Sn2InSbSe5 (space group Cmc21, #36), ultrathin sheet, layer number N = 1; HSE; E_vac − E_CBM 3.68 eV
In2STe2 (space group Imm2, #44), (100) surface, 6.5 Å thick film; EV93; E_vac − E_CBM 3.58 eV
ScAgF4 (space group P21/c, #14), (010) surface, 10.3 Å thick film; GGA-PBEsol; E_vac − E_CBM 4.21 eV
RhNbO4, (001)-oriented film, ≈13-Å-thick layer with the outermost O substituted by S, indices in the ordered crystal's lattice basis; HISS+SOC; E_vac − E_CBM 5.28 eV
SiBiTe3, Sn replacing Bi in a sheet, 16.7% Sn-doped; HSE; E_vac − E_CBM 5.12 eV
Al3AsSb2 (space group I-4m2), (100) surface, 10.6 Å film; r2SCAN+rVV10; E_vac − E_CBM 4.36 eV
BeHgZn2S4 (space group R3m, #160), (11-20) surface, 5.6 Å thick film; r²SCAN; E_vac − E_CBM 3.86 eV
Hf2TiO6 (space group P42/mnm, #136), (001) surface, 18.7 Å thick film; HLE17; E_vac − E_CBM 3.51 eV
YbBr2 (space group Pbcn, #60), (110) surface, 10.1 Å thick film; HSE; E_vac − E_CBM 2.50 eV
MgAg2GeS4 (space group I-4, #82), (100) surface, 5.6 Å thick film; r²SCAN; E_vac − E_CBM 3.75 eV
half-Heusler TiNiGe (space group F-43m), (110) surface, 9.9 Å film; HSE; E_vac − E_CBM 4.00 eV
Sn3S3Se2Te (space group Cm, #8), ultrathin sheet, 2-layer-thick film; DFT-LDA (remark: doubtful: the smearing may have much effect on the result); E_vac − E_CBM 5.90 eV
LiLa2NbO6 (space group P21/c), (010) surface, 11.5 Å film; HISS; E_vac − E_CBM 1.52 eV
LaInO3 (space group P21/m, #11), (010) surface, 4.1 Å thick film; r2SCAN+SOC; E_vac − E_CBM 2.42 eV
NbTeI3 (space group P2/c, #13), ultrathin sheet, layer number N = 1; vdW-DF3-opt1; E_vac − E_CBM 4.71 eV
Fr5HF4 (space group I4/m, #87), (110) surface, 13.7 Å thick film; r²SCAN; E_vac − E_CBM 0.42 eV
NaBC (space group P63/mmc, #194), (11-20) surface, 5.6 Å thick film; DFT-LDA; E_vac − E_CBM 2.23 eV
NaCl-type BaPo, (110) surface, 10.0 Å thick film; r2SCAN+D4+SOC; E_vac − E_CBM 2.33 eV
In2SnTeO8 (space group Cmmm, #65), (010) surface, 7.0 Å thick film; HSE12s+SOC; E_vac − E_CBM 5.66 eV
RbNaMgO2 (space group C2/c, #15), (001) surface, 9.3 Å thick film; GGA-PBEsol; E_vac − E_CBM 1.80 eV
GaAlNP (space group P3m1, #156), (11-20) surface, 7.0 Å thick film; r²SCAN; E_vac − E_CBM 4.08 eV
Ba2Si (space group Pnma), (001) surface, 19.9 Å film; r²SCAN; E_vac − E_CBM 1.78 eV
InGa2As2Sb (space group Imm2, #44), (100) surface, 4.2 Å thick film; r²SCAN; E_vac − E_CBM 3.70 eV
PbClI (space group P3m1, #156), ultrathin sheet, 2-layer-thick film; HSE (remark: doubtful); E_vac − E_CBM 3.57 eV